Computed values

compound  symmetry  theory  remark  ΔE_f [eV per atom]
Nb8Cu  I4/mmm, tetragonal  SevenNet-0 (machine-learned potential)  -  0.1
Ti4Pt2Si3Ge  Amm2, orthorhombic  PBEsol  -  -0.9
In2Al6As7Bi  P3m1  LDA  doubtful: it includes the strain energy of another functional's geometry  -0.3
Fe2Rh5Si  Pbam, orthorhombic  optB88-vdW  doubtful: it includes the strain energy of another functional's geometry  -0.2
LuYTl6  P4/mmm, tetragonal  LDA  doubtful: it includes the strain energy of another functional's geometry  -0.3
BaCa2ScO4F  I4/mcm, tetragonal  PBEsol  -  -3.2
Cs2Cu2SnTe4  C222, orthorhombic  HSE06  -  -0.6
ZnNi5  Cmmm, orthorhombic  HSE06  doubtful: it includes the strain energy of another functional's geometry  -0.1
Ruddlesden-Popper Sr2HfO4  -  SevenNet-0 (machine-learned potential)  -  -3.2
Co6PtNi2  P-3m1, trigonal  HSE06  -  -0.1
LiAlPb2O6  P-31m, trigonal  LAK  doubtful: it includes the strain energy of another functional's geometry  -1.6
TeBr3  Cm  rev-vdW-DF2  -  -0.6
Ag2HgGeSSe3  Cm, monoclinic  HSE06  -  -0.3
Co3GaC  Pm-3m, cubic  r2SCAN  -  0.0
Sr2PdAuIn4  Amm2, orthorhombic  r2SCAN+rVV10  -  -0.7
Cu2BiScSe4  Amm2, orthorhombic  mBEEF  doubtful: it includes the strain energy of another functional's geometry  -0.6
HfCr3Al2C2  P3m1, trigonal  AM05  -  -0.3
Hf2InC MAX phase  -  AM05  doubtful: it includes the strain energy of another functional's geometry  -0.8
ScZn5  P6/mmm, hexagonal  PBEsol  -  -0.2
C5H5Cl3GaN  P2_1/c, monoclinic  LDA  -  -0.5
Al2CuAgO4  P-6m2, hexagonal  SevenNet-l3i5 (machine-learned potential)  -  -2.0
InSc2Ni  P4/mmm, tetragonal  BEEF-vdW  -  -0.5
Ir3CuZn4  Cmcm, orthorhombic  SCAN+rVV10  doubtful: it includes the strain energy of another functional's geometry  -0.1
Ru3PtAl4  R-3m, rhombohedral  PET-OMat-S (machine-learned potential)  -  -0.8